First-principles data

According to optPBE-vdW, Zr4SiN5 (R-3m) (pressurized to 6 GPa) has an average volume per atom of 11.2 Å³ per atom.
According to AM05, CrPdO4 (Cmmm) (two-up, one-down spin sequence) has a total magnetic moment per atom of 0.08 μ_B/atom.